Calculated properties

| Compound | Symmetry | Theory | Remark | Result |
|---|---|---|---|---|
| Al4P2AsSb | I-4 | GFN1-xTB (tight binding) | - | elastic stiffness constant C44 43.71 GPa; Poisson's ratio (Voigt–Reuss–Hill average) 0.307; theoretical Vickers hardness (H_v, empirical model) 4.751 GPa; speed of sound (longitudinal, polycrystalline) 5.734 km s⁻¹; v_t (polycrystal) 3.024 km s⁻¹; Debye temperature (elastic) 358.6 K |
| CdBa2H6 | Fm-3m | PBEsol | - | elastic stiffness constant C44 27.33 GPa; Poisson's ratio (Voigt–Reuss–Hill average) 0.221; speed of sound (longitudinal, polycrystalline) 3.841 km s⁻¹; v_t (polycrystal) 2.299 km s⁻¹; Debye temperature (elastic) 311.7 K |
| Au2GaSb | R3m | MACE-MPA-0 (machine-learned potential) | - | elastic stiffness constant C44 19.60 GPa; Poisson's ratio (Voigt–Reuss–Hill average) 0.448 |
| Li2BeSnTe4 | I-4 | MACE-MPA-0 (machine-learned potential) | - | elastic stiffness constant C44 20.18 GPa; Poisson's ratio (Voigt–Reuss–Hill average) 0.298; speed of sound (longitudinal, polycrystalline) 3.237 km s⁻¹; v_t (polycrystal) 1.737 km s⁻¹; Debye temperature (elastic) 186.3 K |
| Rh4Cr | I4/mmm | MACE-MPA-0 (machine-learned potential) | - | elastic stiffness constant C44 156.1 GPa; Poisson's ratio (Voigt–Reuss–Hill average) 0.275; speed of sound (longitudinal, polycrystalline) 6.186 km s⁻¹; v_t (polycrystal) 3.446 km s⁻¹; Debye temperature (elastic) 475.8 K |
| CdCsP | P6_3/mmc | PET-OMat-S (machine-learned potential) | - | elastic stiffness constant C44 11.67 GPa; Poisson's ratio (Voigt–Reuss–Hill average) 0.207; speed of sound (longitudinal, polycrystalline) 3.268 km s⁻¹; v_t (polycrystal) 1.987 km s⁻¹; Debye temperature (elastic) 202.2 K |
| LaFeGe | I41md | PET-OMat-S (machine-learned potential) | not the ground state | elastic stiffness constant C44 33.52 GPa; Poisson's ratio (Voigt–Reuss–Hill average) 0.248; speed of sound (longitudinal, polycrystalline) 3.675 km s⁻¹; v_t (polycrystal) 2.127 km s⁻¹; Debye temperature (elastic) 250.7 K |
| Zn7CdS6Se2 | P3m1 | Stillinger-Weber (force field) | - | elastic stiffness constant C44 29.91 GPa; Poisson's ratio (Voigt–Reuss–Hill average) 0.324; speed of sound (longitudinal, polycrystalline) 5.256 km s⁻¹; v_t (polycrystal) 2.680 km s⁻¹; Debye temperature (elastic) 323.1 K |
| Ca3PdAg2 | P4/mmm | PET-MAD-S 1.6 (machine-learned potential) | - | elastic stiffness constant C44 20.89 GPa; Poisson's ratio (Voigt–Reuss–Hill average) 0.326; speed of sound (longitudinal, polycrystalline) 3.783 km s⁻¹; v_t (polycrystal) 1.921 km s⁻¹; Debye temperature (elastic) 223.1 K |
| LaSrBa10 | I4/mmm | MACE-MPA-0 (machine-learned potential) | - | elastic stiffness constant C44 10.27 GPa; Poisson's ratio (Voigt–Reuss–Hill average) 0.314; speed of sound (longitudinal, polycrystalline) 2.324 km s⁻¹; v_t (polycrystal) 1.211 km s⁻¹; Debye temperature (elastic) 103.9 K |
| FeCu2Zn4 | I4/mmm | PET-OMat-S (machine-learned potential) | - | elastic stiffness constant C44 22.42 GPa; Poisson's ratio (Voigt–Reuss–Hill average) 0.409; speed of sound (longitudinal, polycrystalline) 3.887 km s⁻¹; v_t (polycrystal) 1.523 km s⁻¹; Debye temperature (elastic) 211.6 K |
| CuPd2Zr | I4/mmm | MACE-MPA-0 (machine-learned potential) | - | elastic stiffness constant C44 83.10 GPa; Poisson's ratio (Voigt–Reuss–Hill average) 0.330; speed of sound (longitudinal, polycrystalline) 5.040 km s⁻¹; v_t (polycrystal) 2.542 km s⁻¹; Debye temperature (elastic) 336.9 K |
| Ni3Ti2ZrSi3 | P3m1 | PET-OMat-S (machine-learned potential) | - | elastic stiffness constant C44 91.10 GPa; Poisson's ratio (Voigt–Reuss–Hill average) 0.262; speed of sound (longitudinal, polycrystalline) 7.147 km s⁻¹; v_t (polycrystal) 4.060 km s⁻¹; Debye temperature (elastic) 543.9 K |
| Ba3CoN2O | P4/mmm | HSE06 | - | elastic stiffness constant C44 26.52 GPa; maximum atom-resolved spin moment 2.308 μB; Poisson's ratio (Voigt–Reuss–Hill average) 0.241; speed of sound (longitudinal, polycrystalline) 4.013 km s⁻¹; v_t (polycrystal) 2.345 km s⁻¹; Debye temperature (elastic) 277.4 K |
| ZnGa2In | R-3m | PET-MAD-S 1.6 (machine-learned potential) | - | elastic stiffness constant C44 14.35 GPa; Poisson's ratio (Voigt–Reuss–Hill average) 0.424; speed of sound (longitudinal, polycrystalline) 3.060 km s⁻¹; v_t (polycrystal) 1.114 km s⁻¹; Debye temperature (elastic) 139.8 K |
| SrRh2Sn2 | I4/mmm | PET-OMAD-S (machine-learned potential) | - | elastic stiffness constant C44 35.84 GPa; Poisson's ratio (Voigt–Reuss–Hill average) 0.318; speed of sound (longitudinal, polycrystalline) 4.017 km s⁻¹; v_t (polycrystal) 2.076 km s⁻¹; Debye temperature (elastic) 246.9 K |